First-principles data

With DFT-r2SCAN, we obtain for SnPd₂Tm (space group Fm-3m) an imaginary dielectric function ε2 (interband only) at 0.5 eV of 36, an imaginary dielectric function ε2 (interband only) at 0.75 eV of 35, an imaginary dielectric function ε2 (interband only) at 1 eV of 22, an imaginary dielectric function ε2 (interband only) at 1.25 eV of 12, an imaginary dielectric function ε2 (interband only) at 1.5 eV of 32 and an imaginary dielectric function ε2 (interband only) at 2 eV of 14. Calculations on Ag₆YLa₂ (space group P6/mmm) with DFT-r2SCAN yield an imaginary dielectric function ε2 (interband only) at 3 eV of 6.4 and an imaginary dielectric function ε2 (interband only) at 5 eV of 5.8. Calculations on TaNb2In (space group P4/mmm) with DFT-r2SCAN yield an imaginary dielectric function ε2 (interband only) at 0.5 eV of 41, an imaginary dielectric function ε2 (interband only) at 0.75 eV of 34, an imaginary dielectric function ε2 (interband only) at 1 eV of 34, an imaginary dielectric function ε2 (interband only) at 1.25 eV of 38, an imaginary dielectric function ε2 (interband only) at 1.5 eV of 36 and an imaginary dielectric function ε2 (interband only) at 2 eV of 25. With DFT-r2SCAN, we obtain for Cd₂EuP₂ (space group P-3m1) an imaginary dielectric function ε2 (interband only) at 3 eV of 13 and an imaginary dielectric function ε2 (interband only) at 5 eV of 11. With DFT-r2SCAN, we obtain for Pt₂RhCo (space group Cmmm) an imaginary dielectric function ε2 (interband only) at 0.5 eV of 93, an imaginary dielectric function ε2 (interband only) at 0.75 eV of 69, an imaginary dielectric function ε2 (interband only) at 1 eV of 49, an imaginary dielectric function ε2 (interband only) at 1.25 eV of 47, an imaginary dielectric function ε2 (interband only) at 1.5 eV of 40 and an imaginary dielectric function ε2 (interband only) at 2 eV of 26. With DFT-r2SCAN, we obtain for LaPtGa2Al4 (space group P4/mmm) an imaginary dielectric function ε2 (interband only) at 0.5 eV of 46, an imaginary dielectric function ε2 (interband only) at 0.75 eV of 35, an imaginary dielectric function ε2 (interband only) at 1 eV of 29, an imaginary dielectric function ε2 (interband only) at 1.25 eV of 30, an imaginary dielectric function ε2 (interband only) at 1.5 eV of 25 and an imaginary dielectric function ε2 (interband only) at 2 eV of 19. With DFT-r2SCAN, we obtain for RhCa₃N₃ (space group P6₃/m) an imaginary dielectric function ε2 (interband only) at 0.5 eV of 1.9, an imaginary dielectric function ε2 (interband only) at 0.75 eV of 1.5, an imaginary dielectric function ε2 (interband only) at 1 eV of 6.3, an imaginary dielectric function ε2 (interband only) at 1.25 eV of 7.9, an imaginary dielectric function ε2 (interband only) at 1.5 eV of 3.8 and an imaginary dielectric function ε2 (interband only) at 2 eV of 1.7. With DFT-r2SCAN, we obtain for Hf2AuP (space group R-3m) an imaginary dielectric function ε2 (interband only) at 0.5 eV of 41, an imaginary dielectric function ε2 (interband only) at 0.75 eV of 38, an imaginary dielectric function ε2 (interband only) at 1 eV of 37, an imaginary dielectric function ε2 (interband only) at 1.25 eV of 36, an imaginary dielectric function ε2 (interband only) at 1.5 eV of 36 and an imaginary dielectric function ε2 (interband only) at 2 eV of 17.